Relaxed structures from a DFT study of an O vacancy holding one H in amorphous In-Mg-Zn oxide (In:Mg:Zn = 3:1:2)

They can include metastable forms and reference structures, such as a clean host or a free molecule. Learned potentials proposed many of the starting structures, and made any amorphous part.

A periodic cell (HIn36Mg12O89Zn24, charge +1), relaxed in r2SCAN:
162
Lattice="12.6694 0 0 0 12.6694 0 0 0 12.6694" pbc="T T T"
Zn 10.184 2.84 0.021
O 3.061 9.191 0.005
O 5.486 1.494 0.051
In 8.067 9.368 0.091
In 12.159 5.568 0.161
Zn 2.506 5.458 0.379
O 8.033 11.566 0.417
O 4.155 11.697 0.433
O 8.612 1.845 0.652
Mg 0.715 2.622 0.684
O 2.473 1.728 0.775
In 6.735 5.905 0.801
O 11.239 7.336 0.793
Mg 6.06 12.302 0.762
Zn 11.909 12.362 0.792
O 11.644 1.749 0.937
In 4.55 8.068 0.881
In 4.269 2.898 0.986
Zn 12.143 9.079 1.231
O 0.896 4.498 1.261
Mg 2.99 10.515 1.499
Mg 9.391 7.098 1.693
O 5.301 4.543 1.828
O 3.144 6.602 1.817
O 6.364 7.765 1.844
O 9.148 9.163 1.839
O 11.553 10.859 1.92
Zn 9.536 11.202 1.948
O 1.672 11.713 2.246
O 8.137 5.394 2.286
Zn 8.212 1.272 2.452
O 6.694 0.027 2.695
O 0.756 8.789 2.729
In 2.322 0.883 2.78
O 3.962 9.351 2.785
O 9.945 0.474 2.905
In 11.275 2.036 2.993
O 4.101 2.057 2.983
O 0.717 2.237 3.21
Zn 6.661 4.232 3.224
Mg 0.655 4.287 3.208
Zn 3.964 5.319 3.185
H 0.238 6.171 3.231
Mg 9.324 4.44 3.442
In 2.538 7.864 3.425
O 11.257 4.072 3.462
O 7.977 2.838 3.624
O 10.004 7.158 3.637
In 0.353 10.691 3.638
Zn 5.473 1.02 3.834
In 6.141 7.925 3.808
Zn 9.638 9.105 3.857
O 9.091 10.938 3.944
In 12.088 7.393 4.242
O 2.356 4.563 4.287
O 4.332 6.981 4.347
In 7.183 11.457 4.434
O 5.143 4.234 4.518
Zn 4.203 10.268 4.545
O 11.556 9.38 4.808
O 12.407 12.322 4.759
O 2.553 1.015 4.912
O 7.141 6.476 4.888
O 2.262 10.478 4.897
O 5.115 11.962 4.853
In 10.298 12.472 4.925
In 3.58 2.904 5.033
O 6.185 9.587 5.027
O 1.433 7.476 5.23
O 11.065 1.912 5.269
In 0.53 1.579 5.399
O 9.134 4.414 5.464
In 9.14 6.646 5.548
O 8.283 0.352 5.607
O 5.844 1.745 5.653
In 7.923 2.604 5.763
In 11.152 4.014 5.852
In 5.391 5.773 5.873
O 11.315 6.197 5.909
O 8.884 8.824 5.862
Zn 2.326 11.996 6.095
O 0.588 3.606 6.232
In 1.637 5.549 6.162
Zn 1.763 9.096 6.25
Zn 10.607 9.563 6.551
In 5.473 12.53 6.853
O 6.667 4.177 7.025
O 3.576 5.67 7.007
In 7.116 9.034 6.982
O 10.49 11.62 6.965
O 3.519 9.057 7.115
O 1.21 0.624 7.185
O 3.498 2.734 7.19
Zn 5.399 2.73 7.375
O 6.035 7.202 7.387
O 6.996 11.171 7.422
O 1.064 10.391 7.575
O 9.097 6.772 7.677
O 3.609 12.113 7.667
In 8.683 12.576 7.712
O 8.755 2.034 7.769
O 0.644 6.332 7.912
In 12.318 12.172 7.932
O 11.242 4.185 8.037
In 11.182 6.356 8.129
In 7.484 5.695 8.226
O 11.046 8.597 8.182
Mg 2.784 1.183 8.269
Zn 0.294 3.245 8.312
In 4.1 7.48 8.277
O 6.057 1.151 8.392
Mg 3.659 4.31 8.499
O 11.979 1.483 8.843
Mg 0.087 9.216 8.84
In 2.999 10.302 8.754
Zn 10.208 2.883 9.034
O 7.509 9.035 9.133
In 7.353 2.826 9.228
O 1.84 3.994 9.207
Zn 9.362 8.341 9.306
O 8.725 4.34 9.427
O 5.302 3.5 9.544
Zn 6.99 10.913 9.574
O 12.082 10.965 9.622
O 3.77 5.972 9.677
In 1.647 6.139 9.711
O 1.653 8.341 9.671
O 4.537 9.046 9.743
O 8.761 11.895 9.7
O 6.875 6.215 10.084
O 10.447 6.768 10.219
O 3.173 1.39 10.288
In 5.282 1.074 10.43
Zn 10.35 10.91 10.468
In 6.134 8.013 10.635
O 2.556 11.113 10.626
O 5.585 11.706 10.562
O 7.294 1.569 10.829
O 10.06 2.106 10.839
In 11.99 1.235 10.941
Mg 2.298 3.111 10.894
Mg 5.198 5.043 10.944
In 8.846 5.551 11.182
O 9.529 9.327 11.153
Zn 0.633 10.865 11.161
O 0.486 2.864 11.46
Mg 4.379 10.372 11.453
In 8.811 0.373 11.647
Zn 10.959 8.084 11.633
Zn 1.693 8.356 11.644
O 1.189 6.337 11.764
O 10.742 12.28 11.836
In 2.736 0.148 12.013
O 7.04 4.445 11.981
O 12.611 9.239 11.974
O 3.549 4.126 12.069
O 5.185 6.67 12.143
O 0.667 12.587 12.064
O 6.042 9.386 12.213
Zn 7.086 2.668 12.505
O 10.329 4.714 12.515
O 8.328 7.122 12.564

A periodic cell (HIn36Mg12O89Zn24, charge +1), relaxed in HSE06:
162
Lattice="12.6694 0 0 0 12.6694 0 0 0 12.6694" pbc="T T T"
Zn 10.197 2.838 0.013
O 3.071 9.18 0.008
O 5.492 1.494 0.057
In 8.071 9.371 0.087
In 12.146 5.583 0.182
Zn 2.485 5.448 0.375
O 8.03 11.573 0.405
O 4.161 11.7 0.415
O 8.613 1.851 0.643
Mg 0.723 2.624 0.664
O 2.476 1.718 0.784
In 6.737 5.901 0.807
O 11.231 7.342 0.796
Mg 6.068 12.311 0.783
Zn 11.905 12.373 0.782
O 11.658 1.76 0.948
In 4.54 8.046 0.877
In 4.269 2.885 0.988
Zn 12.161 9.081 1.232
O 0.87 4.497 1.258
Mg 3.005 10.513 1.492
Mg 9.382 7.108 1.707
O 5.294 4.528 1.829
O 3.131 6.603 1.816
O 9.116 9.168 1.845
O 6.323 7.732 1.861
O 11.561 10.866 1.916
Zn 9.541 11.189 1.96
O 8.132 5.389 2.295
O 1.709 11.716 2.263
Zn 8.221 1.278 2.451
O 6.697 0.033 2.713
O 0.774 8.806 2.729
In 2.314 0.895 2.786
O 3.952 9.348 2.79
O 9.956 0.492 2.91
In 11.296 2.034 2.998
O 4.095 2.051 2.99
O 0.723 2.243 3.227
Zn 6.649 4.233 3.234
Mg 0.64 4.288 3.207
Zn 3.966 5.326 3.183
H 0.221 6.185 3.227
Mg 9.313 4.419 3.441
In 2.534 7.862 3.421
O 11.246 4.061 3.453
O 7.959 2.835 3.633
O 9.999 7.167 3.649
In 0.368 10.697 3.631
In 6.127 7.925 3.816
Zn 5.472 1.032 3.862
Zn 9.637 9.111 3.877
O 9.098 10.949 3.954
O 2.336 4.579 4.285
O 4.329 6.982 4.345
In 12.078 7.389 4.259
In 7.198 11.475 4.447
O 5.12 4.229 4.535
Zn 4.208 10.296 4.518
O 12.412 12.333 4.726
O 11.57 9.374 4.806
O 2.547 1.037 4.913
O 7.13 6.487 4.894
O 2.267 10.49 4.906
O 5.138 11.964 4.879
In 10.316 12.477 4.915
In 3.534 2.932 5.022
O 6.214 9.592 5.01
O 1.432 7.475 5.226
O 11.086 1.915 5.27
In 0.53 1.579 5.41
O 9.142 4.397 5.455
In 9.129 6.63 5.542
O 8.323 0.352 5.607
O 5.894 1.726 5.681
In 7.931 2.601 5.768
In 11.155 4.014 5.848
In 5.388 5.774 5.874
O 11.307 6.187 5.905
O 8.89 8.811 5.876
Zn 2.343 12.012 6.096
O 0.584 3.614 6.227
In 1.632 5.558 6.167
Zn 1.776 9.105 6.248
Zn 10.617 9.559 6.55
In 5.489 12.538 6.875
O 6.673 4.199 7.007
O 3.569 5.683 7
In 7.122 9.032 6.968
O 10.522 11.632 6.959
O 3.508 9.052 7.144
O 1.219 0.624 7.188
O 3.491 2.754 7.168
Zn 5.39 2.759 7.347
O 6.031 7.207 7.381
O 7.02 11.187 7.404
O 1.066 10.389 7.592
O 9.091 6.73 7.66
O 3.621 12.108 7.665
In 8.72 12.573 7.697
O 8.712 2.022 7.781
O 0.627 6.3 7.921
In 12.339 12.168 7.944
O 11.228 4.176 8.032
In 11.17 6.347 8.12
In 7.471 5.689 8.236
O 11.048 8.581 8.178
Mg 2.815 1.188 8.258
Zn 0.288 3.25 8.314
In 4.108 7.479 8.277
O 5.975 1.181 8.417
Mg 3.655 4.329 8.495
O 11.992 1.462 8.845
Mg 0.082 9.21 8.84
In 3.001 10.302 8.758
Zn 10.172 2.897 9.037
O 7.511 9.03 9.105
In 7.308 2.823 9.23
O 1.843 3.993 9.212
Zn 9.355 8.32 9.302
O 8.687 4.325 9.445
O 5.314 3.585 9.501
Zn 7.024 10.906 9.554
O 12.076 10.957 9.618
O 3.751 5.99 9.674
In 1.639 6.137 9.71
O 1.629 8.325 9.675
O 4.531 9.029 9.748
O 8.771 11.913 9.686
O 6.904 6.249 10.087
O 10.425 6.768 10.211
O 3.205 1.376 10.299
In 5.29 1.006 10.453
Zn 10.344 10.919 10.472
O 5.597 11.663 10.54
In 6.126 8.018 10.635
O 2.562 11.106 10.623
O 7.282 1.559 10.821
O 10.071 2.098 10.837
In 11.994 1.228 10.929
Mg 2.321 3.101 10.884
Mg 5.199 5.055 10.939
Zn 0.634 10.857 11.149
In 8.838 5.555 11.187
O 9.519 9.332 11.153
O 0.517 2.82 11.443
Mg 4.386 10.363 11.455
In 8.813 0.385 11.647
Zn 10.945 8.085 11.633
Zn 1.691 8.347 11.642
O 1.168 6.321 11.758
O 10.738 12.296 11.829
In 2.723 0.143 12.016
O 7.037 4.456 11.986
O 12.613 9.233 11.976
O 3.544 4.113 12.084
O 5.194 6.668 12.143
O 0.668 12.575 12.056
O 6.059 9.369 12.214
Zn 7.088 2.671 12.489
O 10.346 4.713 12.482
O 8.331 7.117 12.582

A periodic cell (In36Mg12O90Zn24), relaxed in r2SCAN:
162
Lattice="12.6694 0 0 0 12.6694 0 0 0 12.6694" pbc="T T T"
O 5.55 1.515 0.034
Zn 10.323 2.895 0.027
In 8.134 9.506 0.031
Zn 2.519 5.397 0.289
O 8.081 11.655 0.407
O 4.094 11.637 0.499
O 8.667 1.959 0.622
Mg 0.745 2.558 0.559
In 6.729 5.855 0.733
Mg 6.025 12.276 0.676
O 2.506 1.697 0.761
In 12.282 5.803 0.765
O 11.103 7.512 0.807
Zn 11.968 12.352 0.758
O 11.697 1.722 0.947
In 4.58 8.059 0.89
In 4.293 2.875 0.984
O 1.031 4.335 1.209
Zn 12.139 9.182 1.229
Mg 2.771 10.366 1.548
O 3.239 6.494 1.725
Mg 9.28 7.184 1.697
O 5.392 4.492 1.815
O 9.037 9.214 1.846
O 6.39 7.659 1.852
O 11.502 10.924 1.942
Zn 9.523 11.303 1.961
O 8.268 5.414 2.097
O 1.611 11.802 2.253
Zn 8.191 1.366 2.402
O 1.07 9.137 2.408
O 6.706 0.063 2.642
In 2.338 0.918 2.79
O 0.411 6.341 2.835
O 3.969 9.23 2.764
O 9.911 0.556 2.929
O 4.098 2.077 2.985
In 11.327 2.052 2.984
Mg 0.739 4.342 3.175
Zn 3.98 5.247 3.156
In 2.305 7.634 3.24
O 0.736 2.241 3.306
Mg 9.354 4.436 3.344
Zn 6.721 4.468 3.316
O 11.286 4.098 3.423
O 7.925 2.909 3.596
O 9.937 7.16 3.617
In 0.369 10.73 3.659
Zn 5.496 1.052 3.797
In 5.954 7.925 3.78
Zn 9.605 9.129 3.815
O 9.102 10.98 3.95
O 2.383 4.532 4.338
O 4.201 6.915 4.326
In 11.988 7.322 4.282
Zn 4.165 10.308 4.382
In 7.168 11.468 4.355
O 5.132 4.194 4.527
O 7.052 6.293 4.628
O 11.559 9.361 4.702
O 5.117 11.962 4.793
O 2.576 0.973 4.94
O 2.282 10.463 4.902
O 12.387 12.277 4.904
In 10.261 12.531 4.941
O 6.199 9.594 4.961
In 3.595 2.862 5.076
O 1.35 7.443 5.188
O 11.079 1.918 5.259
In 0.562 1.579 5.426
O 9.121 4.412 5.393
In 9.012 6.608 5.475
O 8.225 0.385 5.617
O 5.781 1.75 5.65
In 7.86 2.645 5.738
In 11.138 4.001 5.823
In 5.313 5.771 5.829
O 8.858 8.794 5.787
O 11.249 6.164 5.876
In 1.664 5.554 6.188
Zn 1.891 9.005 6.213
Zn 2.305 11.931 6.15
O 0.571 3.61 6.251
Zn 10.573 9.566 6.466
In 5.446 12.516 6.811
In 7.117 9.085 6.941
O 10.402 11.597 6.946
O 6.686 4.144 7.073
O 3.602 5.621 7.055
O 6.096 7.252 7.14
O 1.221 0.608 7.225
O 3.475 2.671 7.234
O 3.51 8.82 7.25
Zn 5.375 2.709 7.428
O 1.092 10.351 7.502
O 6.958 11.158 7.461
O 9.073 6.773 7.6
O 3.631 12.013 7.679
In 8.609 12.629 7.729
O 8.731 2.091 7.774
In 12.29 12.118 7.813
O 0.594 6.362 7.9
O 11.192 4.183 8.01
In 11.138 6.35 8.074
O 11.022 8.609 8.101
In 7.451 5.773 8.217
Mg 2.809 1.082 8.3
Zn 0.242 3.193 8.291
O 6.099 1.1 8.368
Mg 3.552 4.273 8.506
In 4.341 7.34 8.473
O 11.857 1.429 8.74
Mg 0.08 9.198 8.748
In 3.015 10.14 8.784
Zn 10.198 2.853 8.997
O 7.54 8.995 9.144
In 7.338 2.95 9.214
O 1.738 3.969 9.197
Zn 9.406 8.397 9.295
O 5.235 3.427 9.545
O 8.688 4.502 9.457
O 6.117 6.276 9.636
Zn 6.97 10.887 9.602
O 12.093 10.966 9.555
O 3.531 5.89 9.749
O 1.565 8.368 9.724
O 8.743 11.924 9.702
In 1.484 6.145 9.761
O 4.653 9.027 9.818
O 10.477 6.814 10.173
O 3.213 1.328 10.285
In 5.326 1.089 10.417
Zn 10.366 10.964 10.412
O 2.614 11.085 10.595
O 5.7 11.739 10.747
In 11.991 1.138 10.832
O 7.334 1.651 10.781
O 10.111 2.191 10.841
Mg 2.333 3.055 10.836
In 6.313 7.963 10.784
Mg 5.053 5.054 10.888
O 9.591 9.376 11.132
Zn 0.696 10.806 11.063
O 0.556 2.659 11.344
In 9.118 5.492 11.286
Mg 4.401 10.339 11.488
In 8.83 0.462 11.632
Zn 11.043 8.103 11.582
Zn 1.684 8.317 11.695
O 7.135 4.517 11.823
O 10.74 12.313 11.801
O 1.121 6.369 11.868
In 2.746 0.099 12.026
O 3.586 4.058 12.03
O 12.614 9.27 11.977
O 0.681 12.502 12.02
O 5.194 6.647 12.133
O 8.17 7.186 12.26
O 6.085 9.413 12.293
Zn 7.116 2.748 12.458
O 10.566 4.783 12.648
O 3.091 9.148 12.648

A periodic cell (In36Mg12O90Zn24), relaxed in HSE06:
162
Lattice="12.6694 0 0 0 12.6694 0 0 0 12.6694" pbc="T T T"
O 5.552 1.52 0.035
Zn 10.322 2.895 0.029
In 8.133 9.496 0.034
Zn 2.505 5.393 0.29
O 8.083 11.652 0.393
O 4.103 11.645 0.475
O 8.663 1.953 0.617
Mg 0.756 2.564 0.56
In 6.732 5.862 0.745
Mg 6.031 12.289 0.688
Zn 11.957 12.371 0.746
O 2.513 1.694 0.765
In 12.271 5.798 0.753
O 11.112 7.506 0.809
In 4.565 8.046 0.892
O 11.707 1.737 0.957
In 4.297 2.868 0.983
O 1.01 4.343 1.211
Zn 12.151 9.183 1.221
Mg 2.792 10.369 1.539
O 3.22 6.502 1.73
Mg 9.284 7.177 1.696
O 5.379 4.49 1.822
O 9.031 9.21 1.844
O 6.356 7.652 1.86
O 11.513 10.93 1.925
Zn 9.529 11.284 1.964
O 8.253 5.415 2.123
O 1.66 11.8 2.272
Zn 8.199 1.364 2.407
O 1.074 9.139 2.411
O 6.708 0.061 2.657
In 2.331 0.932 2.791
O 0.394 6.347 2.838
O 3.962 9.232 2.763
O 9.925 0.569 2.931
O 4.095 2.073 2.986
In 11.342 2.051 2.991
Mg 0.726 4.353 3.174
Zn 3.98 5.259 3.158
In 2.291 7.635 3.237
O 0.739 2.25 3.308
Zn 6.707 4.451 3.322
O 11.271 4.084 3.423
Mg 9.342 4.423 3.354
O 7.915 2.902 3.61
O 9.934 7.161 3.627
In 0.384 10.735 3.641
Zn 5.489 1.05 3.816
In 5.959 7.924 3.784
Zn 9.607 9.128 3.825
O 9.106 10.984 3.951
O 2.371 4.543 4.338
O 4.209 6.923 4.32
In 11.981 7.315 4.287
Zn 4.16 10.322 4.366
In 7.18 11.474 4.364
O 5.12 4.195 4.554
O 7.045 6.307 4.651
O 11.574 9.351 4.695
O 5.137 11.951 4.814
O 12.391 12.298 4.835
O 2.569 1 4.937
O 6.235 9.589 4.946
O 2.28 10.468 4.91
In 10.28 12.531 4.926
In 3.564 2.886 5.065
O 1.351 7.438 5.187
O 11.096 1.919 5.264
In 0.558 1.58 5.426
O 9.125 4.399 5.395
In 9.01 6.596 5.471
O 8.261 0.377 5.615
O 5.82 1.731 5.664
In 7.867 2.636 5.747
In 11.138 3.999 5.819
In 5.301 5.788 5.828
O 8.869 8.784 5.805
O 11.248 6.155 5.873
Zn 2.311 11.943 6.146
O 0.567 3.617 6.244
In 1.658 5.559 6.191
Zn 1.887 9.012 6.215
Zn 10.592 9.559 6.464
In 5.457 12.513 6.825
In 7.126 9.078 6.933
O 10.444 11.61 6.936
O 3.594 5.625 7.047
O 6.7 4.134 7.086
O 6.085 7.256 7.146
O 1.217 0.605 7.216
O 3.466 2.686 7.214
O 3.492 8.821 7.271
Zn 5.362 2.717 7.402
O 6.98 11.162 7.439
O 1.084 10.353 7.52
O 9.066 6.735 7.586
O 3.634 12.016 7.67
In 8.647 12.612 7.708
O 8.712 2.068 7.782
In 12.304 12.126 7.847
O 0.58 6.322 7.912
O 11.18 4.177 8.004
In 11.128 6.343 8.069
O 11.023 8.592 8.102
In 7.444 5.761 8.223
Mg 2.822 1.089 8.286
Zn 0.243 3.218 8.288
O 6.047 1.115 8.378
Mg 3.555 4.282 8.507
In 4.339 7.349 8.468
O 11.878 1.424 8.759
Mg 0.071 9.197 8.758
In 3.006 10.144 8.787
Zn 10.179 2.857 8.996
O 7.538 8.992 9.127
In 7.311 2.937 9.201
O 1.748 3.969 9.207
Zn 9.399 8.382 9.299
O 5.232 3.452 9.538
O 8.656 4.484 9.476
O 6.133 6.29 9.642
Zn 6.99 10.892 9.585
O 12.082 10.959 9.558
O 3.535 5.905 9.736
O 1.55 8.353 9.718
O 8.752 11.936 9.683
In 1.494 6.145 9.757
O 4.639 9.021 9.815
O 10.452 6.805 10.168
O 3.226 1.317 10.288
In 5.327 1.065 10.42
Zn 10.358 10.972 10.425
O 2.608 11.08 10.591
O 5.697 11.725 10.716
In 11.995 1.161 10.84
O 7.327 1.645 10.771
O 10.117 2.193 10.843
Mg 2.351 3.049 10.834
In 6.284 7.972 10.777
Mg 5.056 5.063 10.884
O 9.581 9.378 11.133
Zn 0.687 10.812 11.062
In 9.103 5.491 11.292
O 0.578 2.654 11.35
Mg 4.408 10.343 11.484
In 8.829 0.471 11.628
Zn 11.025 8.099 11.587
Zn 1.681 8.316 11.688
O 10.738 12.338 11.789
O 7.141 4.528 11.851
O 1.116 6.36 11.857
In 2.74 0.098 12.024
O 3.586 4.056 12.042
O 12.613 9.265 11.969
O 0.682 12.507 12.015
O 5.203 6.65 12.139
O 8.196 7.173 12.3
O 6.103 9.404 12.278
Zn 7.121 2.747 12.443
O 10.56 4.787 12.639
O 3.099 9.143 12.646

A periodic cell (In36Mg12O90Zn24), relaxed in r2SCAN:
162
Lattice="12.6694 0 0 0 12.6694 0 0 0 12.6694" pbc="T T T"
Zn 10.268 2.922 0.006
O 5.515 1.452 0.066
In 8.071 9.382 0.069
Zn 2.547 5.404 0.284
O 8.035 11.582 0.416
Mg 0.726 2.57 0.526
O 4.098 11.624 0.48
O 2.493 1.723 0.747
O 8.676 1.89 0.652
In 12.26 5.771 0.711
In 6.725 5.894 0.779
O 11.154 7.51 0.837
Mg 6.021 12.246 0.77
Zn 11.937 12.377 0.793
O 11.68 1.748 0.924
In 4.558 8.07 0.861
In 4.28 2.878 0.956
O 1.029 4.345 1.181
Zn 12.183 9.172 1.201
Mg 2.77 10.371 1.562
O 3.24 6.516 1.719
Mg 9.308 7.144 1.714
O 5.328 4.498 1.796
O 6.358 7.724 1.844
O 9.039 9.198 1.88
O 11.514 10.896 1.928
Zn 9.514 11.22 1.953
O 1.618 11.834 2.228
O 8.127 5.384 2.274
Zn 8.227 1.272 2.431
O 1.101 9.16 2.392
O 6.709 0.021 2.687
In 2.329 0.95 2.784
O 0.433 6.348 2.841
O 3.974 9.251 2.79
O 9.972 0.514 2.906
O 4.121 2.076 2.975
In 11.314 2.079 2.967
Zn 6.677 4.24 3.209
Mg 0.74 4.357 3.154
Zn 3.987 5.279 3.163
In 2.303 7.64 3.244
O 0.725 2.266 3.291
O 11.275 4.118 3.421
Mg 9.333 4.43 3.404
O 7.973 2.826 3.614
O 9.945 7.144 3.638
In 0.359 10.752 3.626
Zn 5.477 1.014 3.816
In 5.922 7.973 3.771
Zn 9.597 9.117 3.848
O 9.099 10.972 3.959
O 2.392 4.537 4.321
O 4.201 6.923 4.342
In 11.99 7.321 4.276
In 7.174 11.445 4.429
O 5.179 4.234 4.511
Zn 4.141 10.297 4.451
O 11.576 9.364 4.713
O 5.1 11.963 4.828
O 2.579 1.034 4.927
O 7.054 6.571 4.855
O 2.241 10.538 4.886
O 12.405 12.312 4.865
In 10.286 12.52 4.921
O 6.169 9.598 5.026
In 3.63 2.9 5.062
O 1.342 7.476 5.199
O 11.067 1.936 5.252
In 0.549 1.61 5.413
O 9.118 4.421 5.422
In 9.047 6.633 5.521
O 8.256 0.375 5.608
O 5.803 1.754 5.659
In 7.891 2.625 5.754
In 11.139 4.009 5.847
O 8.884 8.826 5.841
In 5.363 5.796 5.856
O 11.276 6.171 5.903
Zn 2.34 12.03 6.093
In 1.631 5.559 6.161
Zn 1.771 9.097 6.175
O 0.577 3.621 6.258
Zn 10.607 9.565 6.498
In 5.476 12.538 6.834
In 7.093 9.019 6.949
O 10.456 11.601 6.937
O 6.684 4.188 6.992
O 3.563 5.673 7.01
O 3.485 9.026 7.104
O 1.23 0.647 7.212
O 3.513 2.734 7.218
Zn 5.415 2.752 7.429
O 6.011 7.194 7.403
O 6.989 11.17 7.413
O 1.049 10.378 7.537
O 9.071 6.753 7.643
O 3.624 12.097 7.661
In 8.671 12.585 7.707
O 8.736 2.047 7.768
In 12.314 12.147 7.844
O 0.624 6.324 7.929
O 11.226 4.185 8.03
In 11.158 6.35 8.116
O 11.035 8.595 8.137
In 7.471 5.682 8.247
Mg 2.82 1.166 8.28
Zn 0.278 3.23 8.325
In 4.064 7.467 8.293
O 6.059 1.137 8.408
Mg 3.638 4.331 8.493
In 2.986 10.282 8.727
O 11.885 1.451 8.762
Mg 0.078 9.203 8.807
Zn 10.211 2.864 9.025
O 7.51 9.03 9.102
O 1.829 3.995 9.203
In 7.372 2.836 9.259
Zn 9.352 8.34 9.284
O 5.34 3.566 9.479
O 8.751 4.347 9.459
Zn 7.007 10.899 9.565
O 12.075 10.983 9.58
O 3.721 5.971 9.695
O 1.635 8.331 9.662
O 4.539 9.043 9.727
O 8.761 11.913 9.697
In 1.586 6.12 9.764
O 6.88 6.213 10.094
O 10.414 6.792 10.185
O 3.239 1.343 10.286
Zn 10.347 10.903 10.442
In 5.318 1.002 10.452
In 6.139 8.012 10.619
O 2.57 11.108 10.591
O 5.628 11.656 10.618
O 7.304 1.569 10.843
Mg 2.359 3.057 10.841
In 11.975 1.123 10.853
O 10.091 2.124 10.858
Mg 5.217 5.053 10.912
O 9.522 9.329 11.137
Zn 0.655 10.83 11.103
In 8.939 5.531 11.243
O 0.566 2.658 11.303
Mg 4.354 10.343 11.468
Zn 10.963 8.059 11.614
Zn 1.678 8.322 11.65
In 8.833 0.396 11.672
O 1.16 6.358 11.838
O 10.741 12.257 11.828
O 12.594 9.235 11.918
In 2.731 0.105 12.041
O 3.615 4.079 11.994
O 7.098 4.429 11.974
O 5.197 6.664 12.115
O 0.668 12.52 12.053
O 6.047 9.374 12.209
Zn 7.102 2.658 12.535
O 10.486 4.807 12.638
O 8.33 7.123 12.562
O 3.063 9.162 12.635
